Computed values

the gas-phase dissociation TiH2Cl2 → TiH2Cl + Cl was studied in B2GP-PLYP-D3(BJ)//ωB97X-D3(BJ) (remark: not checked against measurements), where its BDE(0 K) equals 4.42 eV.
Na_Zn at the PSF on the (11-20) plane in OZn (P63mc, #186) (1/2[1-101] shift, net charge -1 in units of the elementary charge) was studied in HSE06 on r2SCAN geometries (remark: not checked against measurements), where its E_seg at the site nearest the fault plane, negative for binding equals -0.136 eV.
Within r2SCAN+rVV10//rev-vdW-DF2, the reaction COOH* → COH* + O* on Ir(111) (remark: the same calculation in rev-vdW-DF2 missed its lab check) is found to have an activation barrier relative to the adsorbed reactant of 1.87 eV.
Within PBEsol, randomly distributed O interstitials in Al3Ni2 (P-3m1, #164) (12.0 per 100 host sites, initial site from a DFT search) (remark: the interstitials may not be on their most stable site; many interstitials left their starting site; not fully relaxed) is found to have a d_min(O–O) of 2.45 Å, a closest O···Ni contact of 1.92 Å, a closest O···Al contact of 1.74 Å, a d_min(Ni–Ni) of 2.37 Å, a closest Ni···Al contact of 2.23 Å and a d_min(Al–Al) of 2.57 Å.
An O atom (bonded to 2 Ga and 1 Zn at 1.84 to 2.00 Å) (the lower in coupling of 2 such) in amorphous In-Ga-Zn-O (In:Ga:Zn = 1:1:2) (pristine, quenched model 5) was studied in r2SCAN (remark: such values missed their lab check; a learned potential made the glass), where its NQCC C_Q for ¹⁷O equals 5.29 MHz and its asymmetry ηQ of the quadrupole coupling tensor equals 0.38.
La-substituted, oxygen-deficient TiO2 (α-PbO2 type, 2 Ti replaced and 1 O removed per 8 f.u.) (most stable arrangement identified, P1 cell fully relaxed at 0 GPa) was studied in r2SCAN+rVV10 (remark: not checked against measurements; the α-PbO2-type cell is probably only metastable; the α-PbO2-type cell is partly reconstructed; the α-PbO2-type cell's phonons weren't tested), where its mean titanium–ligand distance equals 1.911 Å, its effective coordination number (ECoN) of Ti equals 4.9, its mean lanthanum–ligand distance equals 2.458 Å and its effective coordination number (ECoN) of La equals 7.2.
Within HSE06 on r2SCAN geometries, an In atom (bonded to 5 O at 2.05 to 2.24 Å) (the higher in coupling of 2 such) in amorphous InGaZnO4 of low density (4.75 g/cm³) (defect-free, quenched sample 3) (remark: such values missed their lab check, which had only other elements; a learned potential made the glass) is found to have a quadrupole coupling constant C_Q of ¹¹⁵In of 153 MHz.
Within PBEsol on rescaled r2SCAN geometries, a freestanding 0.41-nm-diameter nanowire oriented along the [110] direction of PTa (I41md, #109) (wire stoichiometry Ta2P2, 4 atoms in the 1D unit cell, temperature 300 K, axial current flow) (remark: not checked against measurements) is found to have a Sharvin conductance at a Fermi-level offset of -0.2 eV of 2.25 G₀, a Sharvin conductance at a Fermi-level offset of -0.1 eV of 2.51 G₀, a Sharvin conductance at a Fermi-level offset of +0.1 eV of 2.00 G₀ and a Sharvin conductance at a Fermi-level offset of +0.2 eV of 2.00 G₀.